Computed values

At the DFT-r2SCAN level, an α-In2Se3-structured GaInS2Se monolayer ordered S-Ga-Se-In-S from its bottom face (polar initial geometry, 4-coordinated metal lower and 6-coordinated metal upper, then relaxed) (remark: not checked against measurements; another form is lower than the polar one) shows a lattice constant of 3.810 Å, an out-of-plane distance Δz between the two surface atomic planes of 6.27 Å, a height of the middle anion above the metals' mean of 0.275 Å, an out-of-plane polarization P_2D (positive upward) of -13.54 pC/m and an electric potential of the vacuum above relative to the vacuum below of -1.529 V. According to rev-vdW-DF2, a bilayer of ZrSSe (S-Zr-Se from the bottom) on GaSe sliding from AbbA BaC to AbbA CbA stacking (site order bottom to top, uppercase = anion, coherently strained layers) (remark: not checked against measurements) has a lattice constant of 3.748 Å, a change in the potential step ΔV = V(vacuum above) − V(vacuum below) of 23.3 mV and a 2D switchable OOP polarization (half the absolute change in dipole moment per area) of 0.103 pC/m. At the optB86b-vdW level, an antiparallel bilayer of CdI2-type ZnCl2 on GaS sliding from AbbA BaC to AbbA CbA stacking (sites lettered from the bottom, anions in capitals, strained to a common lattice) (remark: not checked against measurements) shows a lattice constant of 3.573 Å, a change in the potential step ΔV = V(vacuum above) − V(vacuum below) of 12.1 mV, a 2D switchable OOP polarization (half the absolute change in dipole moment per area) of 0.054 pC/m and a peak interlayer shear stress (out of AbbA CbA stacking) of 257 MPa. According to rev-vdW-DF2, a bilayer of PtSSe (Se-Pt-S from the bottom) on H-MoTe2 sliding from AbA BaC to AbA CbA stacking (sites lettered from the bottom, anions in capitals, strained to a common lattice) (remark: not checked against measurements) has a lattice constant of 3.573 Å, a change in the potential step ΔV = V(vacuum above) − V(vacuum below) of -33.4 mV and a 2D switchable OOP polarization (half the absolute change in dipole moment per area) of 0.148 pC/m. At the rev-vdW-DF2 level, a 3-layer stack of α-In2Se3-type In2S3 (fourfold side up) in AcBbA BaCcB CbAaC stacking (stacking listed bottom to top, anions in uppercase) (remark: not checked against measurements) shows a lattice constant (fixed at the monolayer value) of 3.891 Å. According to optB86b-vdW, a bilayer of GaSe-type GaInTe2 (Te-In-Ga-Te from the bottom) on GaSe-type GaInTe2 (Te-Ga-In-Te from the bottom) sliding from AbbA BaaB to AbbA CbbC stacking (sites lettered from the bottom, anions in capitals) (remark: not checked against measurements) has a lattice constant (fixed at the monolayer value) of 4.192 Å. At the DFT (LDA) level, MgCl2 on SnS2 (antiparallel heterobilayer, AbC AcB → AbC BaC sliding) (site order bottom to top, uppercase = anion, coherently strained layers) (remark: not checked against measurements) shows a lattice constant of 3.598 Å, a change in the potential step ΔV = V(vacuum above) − V(vacuum below) of 7.6 mV, a 2D switchable OOP polarization (half the absolute change in dipole moment per area) of 0.033 pC/m, an interlayer sliding energy barrier Eb from AbC AcB stacking order of 11.30 meV per unit cell, an area-normalized sliding barrier from AbC AcB stacking of 1.008 meV/Å^2 and an interlayer sliding energy barrier Eb from AbC BaC stacking order of 10.42 meV per unit cell. At the optB86b-vdW level, a bilayer of GaSe-type GaInSe2 (Se-In-Ga-Se from the bottom) on GaSe-type GaInSe2 (Se-Ga-In-Se from the bottom) sliding from AbbA BccB to AbbA CaaC stacking (stacking listed bottom to top, anions in uppercase) (remark: not checked against measurements) shows a lattice constant (fixed at the monolayer value) of 3.893 Å, a change in the potential step ΔV = V(vacuum above) − V(vacuum below) of 24.0 mV, a 2D switchable OOP polarization (half the absolute change in dipole moment per area) of 0.106 pC/m, a 2D elastic stiffness c11 (single layer) of 60.9 N/m and a 2D elastic stiffness c12 (single layer) of 15.4 N/m. At the r2SCAN+rVV10 level, an antiparallel bilayer of CdI2-structured PbCl2 translating from AbC AcB to AbC BaC stacking (stacking listed bottom to top, anions in uppercase) shows a lattice constant (fixed at the monolayer value) of 4.302 Å. According to rev-vdW-DF2, a 3-layer stack of α-In2Se3 (fourfold side down) in AbBcA CaAbC BcCaB stacking (stacking listed bottom to top, anions in uppercase) (remark: not checked against measurements) has a lattice constant (fixed at the monolayer value) of 4.057 Å. According to optB86b-vdW, a 4-layer stack of GaSe in AbbA BccB CbbC AccA stacking (sites lettered from the bottom, anions in capitals) (remark: not checked against measurements) has a lattice constant (fixed at the monolayer value) of 3.773 Å, a potential step (top vacuum minus bottom vacuum) of 0.0 mV and an out-of-plane polarization P_2D (positive upward) of 0.000 pC/m. According to r2SCAN+rVV10, a bilayer of MoSiGeN4 (N-Si-N-Mo-N-Ge-N from the bottom) on MoSi2N4 sliding from AbBcBbA BcCaCcB to AbBcBbA CaAbAaC stacking (site order bottom to top, uppercase = anion, coherently strained layers) (remark: not checked against measurements) has a lattice constant of 2.915 Å, a biaxial strain ε applied to the MoSi2N4 layer of 0.85 %, a biaxial strain of the MoSiGeN4 (N-Si-N-Mo-N-Ge-N from the bottom) layer of -0.91 %, a magnitude of the vacuum-level difference across a freestanding MoSiGeN4 layer on this lattice of 0.579 V, a change in the potential step ΔV = V(vacuum above) − V(vacuum below) of -286.5 mV and a 2D switchable OOP polarization (half the absolute change in dipole moment per area) of 1.268 pC/m.